{"compound": "MoWSe2Te2", "space_group": "P3m1", "method": "PBEsol+DMFT", "largest local d moment surviving at long times in the paramagnet [μB]": 0.000, "largest instantaneous d-shell magnetic moment [μB]": 1.776}